Formula  System  Functional  Remark  Result
amorphous Ta2O5 surface with 4.7 OH per nm², after dissociative adsorption Mo(cht)(CO)3 → Mo(cht)(CO)2* + CO  reaction Mo(cht)(CO)2* + H2 → MoH(CO)2(cht·H)* (with further changes of bonds), 1.27 nm² cell  r2SCAN+rVV10  not checked against measurements; a higher saddle may lie on the way; one patch of a glass that a learned potential made; other bonds change too; the slab has a lower form  activation energy from the adsorbed state 1.63 eV; transition-state energy relative to the separated reactants 1.48 eV
2×1-reconstructed Si(100) with both atoms of each dimer terminated by one H apiece  reaction Ru(acac)2(CO)2 → Ru(acac)(CO)2* + acac* (opening one of the surface's Si-Si bonds; Ru(acac)2(CO)2 = bis(acetylacetonato)dicarbonylruthenium), 2.36 nm² cell, gas at 10 Pa  transition-state theory on rev-vdW-DF2//r2SCAN+rVV10  this method missed its lab check on sticking probabilities; a higher saddle may lie on the way; a lower path may exist; the saddle may be that of another motion; with estimated vibrations  base-10 logarithm of the unimolecular rate constant from the adsorbed state in s⁻¹ at 250 °C -2.3